First-principles data

compound  space group  case  functional  remark  result  observed
cubic BeNi  Pm-3m  -  MACE-MPA-0 (machine-learned potential)  -  atomic volume 9.0 A^3/atom  -
trigonal CdHg2STe2  P3m1  -  MACE-MPA-0 (machine-learned potential)  -  incompressibility 36 GPa  -
PbBe2Ge2  P4/nmm  -  LDA  -  atomic volume 16.2 A^3/atom  -
In2NSb  R3m  -1.5% uniaxial strain along [11-20]  r2SCAN  -  lattice parameter a 3.955 angstrom; c lattice constant 21.48 angstrom; mass density 6.324 g/cm^3; mean nearest-neighbor separation 2.346 angstrom; shortest center-to-vertex distance in the Sb coordination polyhedron 2.758 angstrom; distance from antimony to the furthest atom in its first coordination sphere 2.929 angstrom  -
tetragonal FeAl2  I4/mmm  cell parameters taken from RuAl2  MACE-MPA-0 (machine-learned potential)  without LO-TO splitting  highest optical phonon frequency at Γ 333 cm⁻¹  -
orthorhombic MgAl2  Cmcm  -  r2SCAN  -  mass density 2.434 g/cm^3; mean nearest-neighbor separation 2.888 angstrom; lattice parameter a 4.150 angstrom; unit cell dimension b 12.48 angstrom; c lattice constant 4.125 angstrom  -
rhombohedral TlYS2  R-3m  -  r2SCAN  -  mass density 5.660 g/cm^3; mean nearest-neighbor separation 2.877 angstrom; lattice parameter a 4.018 angstrom; c lattice constant 22.49 angstrom; average distance from the Y site to its 6 nearest neighbors 2.756 angstrom  a = 4.04, c = 22.47 Å (alpha-NaFeO2 type)
wurtzite InAs  P6_3mc  (0001) in-plane biaxial strain of -2%  PBEsol  -  lowest zone-centre optic mode frequency (negative when imaginary) 38.05 cm⁻¹  -